First-principles data

## Pu5Ir3 [I4/mcm, No. 140]
r2SCAN results
crystallographic density Dx: 16.6 g/cm3
lab value: density 17.18 g/cm³ (W5Si3 type, X-ray density)

## Pt2PdGe [Fmmm, No. 69]
r2SCAN results
crystallographic density Dx: 15.7 g/cm3

## SrGaIrO6 [P312, No. 149]
r2SCAN results
crystallographic density Dx: 6.02 g/cm3

## CaAg2PdF6 [C2/m, No. 12]
r2SCAN results
crystallographic density Dx: 5.42 g/cm3

## boron oxyfluoride [Cm, No. 8]
r2SCAN+rVV10 results
remark: elastically unstable
crystallographic density Dx: 2.31 g/cm3

## C6H10N8S2 [C2/c, No. 15]
r2SCAN+rVV10 results
crystallographic density Dx: 1.63 g/cm3

## CaGaTaO5 [C2/c, No. 15]
r2SCAN results
crystallographic density Dx: 5.94 g/cm3

## Nd2AuP2O [C2/m, No. 12]
r2SCAN results
crystallographic density Dx: 7.72 g/cm3